DFT results

initially bare amorphous Al2O3, after adsorbing 2.7 HBr per nm², 1.11 nm² cell
functional: HSE06//r2SCAN+rVV10
remark: a rebuilt layer, which a real surface needn't reach; one patch of a glass that a learned potential made
valence band edge of the top half of the slab, referenced to the vacuum level: -8.06 eV
lowest unoccupied eigenvalue of the upper half of the slab, aligned to the vacuum level: -2.75 eV

a rearranged form of bare monoclinic ZrO2(001), after replacing 5.6 O per nm² by S, 1.07 nm² cell
functional: r2SCAN+rVV10
remark: a rebuilt layer, which a real surface needn't reach
valence band edge of the top half of the slab, referenced to the vacuum level: -7.14 eV
lowest unoccupied eigenvalue of the upper half of the slab, aligned to the vacuum level: -4.72 eV

diamond(100)-(2×1), with one H on each dimer atom, after adsorbing 7.9 O per nm², 1.01 nm² cell
functional: r2SCAN+rVV10
remark: this method missed its lab check on level shifts
valence band edge of the top half of the slab, referenced to the vacuum level: -5.28 eV
lowest unoccupied eigenvalue of the upper half of the slab, aligned to the vacuum level: -0.53 eV

initially bare 4H-SiC(11-20), after adsorbing 0.9 S per nm², 1.07 nm² cell
functional: HSE06//r2SCAN+rVV10
remark: r2SCAN+rVV10 missed its lab check on level shifts
valence band edge of the top half of the slab, referenced to the vacuum level: -5.97 eV
lowest unoccupied eigenvalue of the upper half of the slab, aligned to the vacuum level: -4.42 eV

AlN(0001), with OH on three in four of the top Al atoms and H2O on the rest, after adsorbing 8.0 HCl per nm², 1.00 nm² cell
functional: r2SCAN+rVV10
remark: a rebuilt layer, which a real surface needn't reach; the polar slab has an unscreened field; the starting surface has a lower form
valence band edge of the top half of the slab, referenced to the vacuum level: -7.33 eV
lowest unoccupied eigenvalue of the upper half of the slab, aligned to the vacuum level: -2.98 eV